Calculated properties

ScHfIr₂ in #123, (110)-oriented surface, 6.6 Å thick film; DFT-HSE06 (remark: doubtful: it includes the strain energy of another functional's geometry); specific surface energy: 2.1 J m⁻²
BaMgZn₂Ga₂ in #164, (11-20)-oriented surface, 8.8 Å thick film; DFT-HSE06 (remark: doubtful: it includes the strain energy of another functional's geometry); specific surface energy: 0.7 J m⁻²
NbRh₂Al in #123, (110)-oriented surface, 8.1 Å thick film; PET-OMat-S (machine-learned potential); specific surface energy: 2.2 J m⁻²
CuZnAs in #164, (0001)-oriented surface, 14.4 Å thick film; PET-MAD-S 1.6 (machine-learned potential); specific surface energy: 0.6 J m⁻²